First-principles data

Compound & Space group & System & Method & Remark & Result \\
\hline
amorphous InGaZnO_x (In/Ga/Zn molar ratio 3/2/1) & - & In atom (bonded to 6 O; 2.96 Å from the defect) at interstitial H (charge -1; as a hydroxyl; nearest metals Zn at 2.2 Å, Zn at 2.4 Å, Zn at 2.5 Å, In at 3.0 Å and In at 3.1 Å) & LAK on r²SCAN geometries & such values missed their lab check, which had only other elements; a learned potential made the glass; the structure isn't a minimum in HSE06; it may ionize in a larger cell; metals trap two of the electrons, and in HSE06 such forms are almost never as stable as charge +1; the sign means little, as η is near 1 & nuclear quadrupole interaction constant C_Q(¹¹⁵In) 217 MHz \\
amorphous In-Ga oxide (In:Ga = 1:5) & - & O atom (bonded to 1 In and 2 Ga; 3.10 Å from the defect) at interstitial H (charge +1; as a hydroxyl; nearest metals Ga at 2.4 Å, In at 2.6 Å, Ga at 2.7 Å, Ga at 2.9 Å and Ga at 3.0 Å) & r2SCAN & not checked against measurements; a learned potential made the glass; without the cell's charged background, about 0.2 eV higher per unit of positive charge; with the core hole its sign may differ & ΔE$_B$(O 1s, initial state) with respect to the pristine-film O average -0.33 eV; O 1s binding energy shift without final-state effects, relative to the same atom in the absence of the defect -0.01 eV \\
monoclinic HfO$_2$ & P2$_1$/c & W dopant on a Hf site complexed with a Ba dopant on a Hf site (WHf–BaHf), charge -2, spin 1, about C1 symmetry, nucleus: Hf with 7 O at 2.04 to 2.24 Å, 3.35 Å from the atom with the most spin & HSE06 & hardly checked against measurements for such a metal; the isotropic part lacks core polarization & hafnium-177 hyperfine interaction tensor eigenvalue closest to zero 8.39 MHz; hafnium-177 hyperfine interaction tensor eigenvalue with the middle absolute value 8.86 MHz; largest-magnitude principal value of the ¹⁷⁷Hf hyperfine tensor 9.39 MHz \\
the aqueous cleavage of the In-P bond of In(OH)2(H2O)-PH2 (a cluster model of InP) by HCl & - & 3 further explicit waters, etchant at 1 mol/L, its parts already together, a path on which the metal first binds the new group & DLPNO-CCSD(T)/CBS//B3LYP-D4 plus ωB97M-V/SMD solvation & this method missed its lab check; includes the metal's uptake of water; the metal may hold too few waters & free energy of the pre-reaction complex with respect to the isolated reactants at 25 °C -53.0 kJ mol⁻¹; G$_{rel}$ of the first TS (In-Cl forming, In-O breaking) at 25 °C, referenced to the free reactants -36.5 kJ mol⁻¹ \\
zinc-blende GaAs & F$\bar{4}$3m & vanadium dopant on a Ga site, charge -1, spin 3/2, about C3v symmetry, nucleus: As with 3 Ga at 2.42 Å and 1 V at 2.50 Å, 2.5 Å from the atom with the most spin & HSE06 & the isotropic part lacks core polarization; in a test radical the isotropic part was over 25% off the all-electron value & principal HFCC A(⁷⁵As), smallest in magnitude -22.1 MHz; arsenic-75 hyperfine tensor eigenvalue with the middle absolute value -22.1 MHz; ⁷⁵As principal hyperfine coupling constant of largest magnitude -32.5 MHz \\
fluorinated bixbyite In2O3(111), with 3.4 F per nm² & - & ligand transfer F* + AlCl(CH3)2 → CH3* + AlFCl(CH3), which hands CH3 to a top In atom (originally bonded to 3 O and 3 F; already with 1 CH3 in place of as many F), 1.78 nm² cell & rev-vdW-DF2//r²SCAN+rVV10 & not checked against measurements; the reagent may bind far more strongly at the surface's O & E$_{ads}$ of the reactant prior to reaction (more negative = stronger binding) -2.04 eV \\
amorphous In-Ga-Zn oxide (In:Ga:Zn = 2:3:1) & - & In atom (bonded to 5 O; 3.50 Å from the defect) at interstitial H (charge -1; as H on metal; nearest metals In at 2.0 Å, In at 2.0 Å, Ga at 2.6 Å, Zn at 3.2 Å and In at 3.3 Å) & LAK on r²SCAN geometries & such values missed their lab check, which had only other elements; a learned potential made the glass; usually not the lowest form at this charge & nuclear quadrupole interaction constant C_Q(¹¹⁵In) -287 MHz \\
cyclo[CCHCHCHCH] adsorbed on Ru/Si-terminated CsCl-type RuSi(110) precovered with 14.4 Si per nm² & - & 0.97 nm² of surface per periodic cell & rev-vdW-DF2 & - & net charge of the adsorbed species by Bader analysis -1.29 e; adsorption-induced work function change -0.09 eV; largest harmonic frequency of the adsorbed species 3143 1/cm \\